Calculations on a Ga atom (bonded to 5 O; 2.46 Å from the defect) at interstitial H (charge -1; as a hydroxyl; nearest metals Ga at 2.4 Å, Ga at 2.5 Å, Zn at 2.8 Å, Ga at 2.9 Å and Ga at 3.1 Å) in amorphous InGaZnO4 with LAK on r2SCAN geometries (remark: such values missed their lab check; a learned potential made the glass; metals trap two of the electrons, and in HSE06 such forms are almost never as stable as charge +1) yield a C_Q(⁷¹Ga) of -18.3 MHz.